wurtzite MgSe, Ir dopant on a Mg site, doped with 6.25% iridium / HSE06 hybrid DFT / calculated widest gap near the Fermi level: 2.129 eV / calculated gap between filled and empty levels: 2.129 eV / net spin moment of the cell: 3 μB / largest spin moment on one atom: 1.802 μB [experimental value: undoped MgSe (zinc blende, F-43m): band gap = 4.05 eV (300 K)]